1. trigonal manganese dichloride (MnCl2) (space group P-3m1): r²SCAN+rVV10 largest site-resolved magnetic moment 4.43 Bohr magnetons, Js 0.00 T, energy of the lowest non-ferromagnetic order relative to the ferromagnetic state -4 meV per magnetic atom